DFT results

[revPBE] Sb4Se3Te3 (C2/m) (remark: doubtful: the gap is so narrow that the bands may be inverted): mean electron mass = 0.12 electron masses